Computed values

MgTe2O5 (Pbcn) | HSE06, corrected for spin-orbit coupling | enthalpy of formation -1.46 eV atom⁻¹
WTe2 (Pmn21) | r2SCAN | enthalpy of formation -0.12 eV atom⁻¹; vs lab value: formation enthalpy = -38 kJ/mol (single crystal, 298.15 K, fluorine combustion calorimetry)
rhombohedral Bi2Se3 | PET-OMATPES (a learned potential that was trained on r2SCAN), at its own relaxed structure and not DFT's | enthalpy of formation -0.44 eV atom⁻¹; vs lab value: formation enthalpy = -140.2 kJ/mol
monoclinic double perovskite Sr2YNbO6 | PBE+D3 | enthalpy of formation -3.19 eV atom⁻¹
α-Li2IrO3 (C2/m) | HSEsol | enthalpy of formation -1.48 eV atom⁻¹
rock-salt NaCl (Fm-3m) | revPBE+D3 | enthalpy of formation -2.02 eV atom⁻¹; vs lab value: formation enthalpy = -411.26 kJ/mol, or -2.1312 eV/atom (halite, 298.15 K)
ordered Ba0.6Sr0.4TiO3 (C2/m) | optB88-vdW | enthalpy of formation -3.45 eV atom⁻¹
PrRu4P12 (Im-3) | HSE06+D3 | enthalpy of formation -0.93 eV atom⁻¹